{"compound": "Mo (molybdenum)", "space_group": "Im3̄m, #229", "system": "step kink (step edge ∥ [001]) on the (110) surface, derived from the unreconstructed high-index (10 5 1̄) face with one kink every 7.8 Å and 6.6 Å wide terraces", "method": "r2SCAN+rVV10 on rescaled PBEsol geometries", "remark": "this method missed its lab check; not converged with the slab's thickness or the k-mesh; negative in at least one functional, perhaps from numerical error or the kinks' interaction", "kink formation energy [meV]": -36}
{"compound": "Cu (copper)", "space_group": "Fm3̄m, #225", "system": "kink site along a close-packed A-type step edge (square microfacet) on the (111) face, derived from the unreconstructed high-index (659) face with one kink every 8.8 Å and 8.3 Å wide terraces", "method": "RPBE on rescaled PBEsol geometries", "remark": "the same calculation in r2SCAN+rVV10 missed its lab check", "kink formation energy [meV]": 117, "mean distance between thermal kinks (estimated at 25 °C for independent kinks) [nm]": 12, "mean distance between thermal kinks (estimated at 200 °C for independent kinks) [nm]": 2.5, "mean distance between thermal kinks (estimated at 400 °C for independent kinks) [nm]": 1.2}
{"compound": "Rh (rhodium)", "space_group": "Fm3̄m, #225", "system": "kink site along the close-packed B step edge, with a triangular microfacet, on the (111) face, derived from the unreconstructed high-index (13 15 7) face with one kink every 9.3 Å and 7.7 Å wide terraces", "method": "LDA on rescaled PBEsol geometries", "remark": "the same calculation in r2SCAN+rVV10 missed its lab check", "kink formation energy [meV]": 299, "mean distance between thermal kinks (estimated at 25 °C for independent kinks) [nm]": 15000, "mean distance between thermal kinks (estimated at 200 °C for independent kinks) [nm]": 200, "mean distance between thermal kinks (estimated at 400 °C for independent kinks) [nm]": 23}
{"compound": "TiN (titanium nitride)", "space_group": "Fm3̄m, #225", "system": "step kink (step edge ∥ [010]) on the (100) surface, unreconstructed, from the vicinal (21 -1 5) surface with kinks 10.5 Å apart and terraces 8.8 Å wide, mean of its two sorts of kink", "method": "DFT (PBEsol)", "remark": "the same calculation in r2SCAN+rVV10 missed its lab check", "kink formation energy [meV]": 547}